* RuPtCoNi5 (space group P4/mmm, no. 123): SevenNet-0 (machine-learned potential) B_0 223 GPa
* Ti4Al3 (space group P6/mmm, no. 191): EAM (force field) (remark: doubtful: it relaxed to a cell whose proportions differ from the given one's by over 8%) B_0 122 GPa
* Sn3S2SeTe3 (space group R3): r2SCAN+rVV10 B_0 29 GPa
* CaTi2Pt3 (space group P4/mmm, no. 123): DFT-PBEsol B_0 123 GPa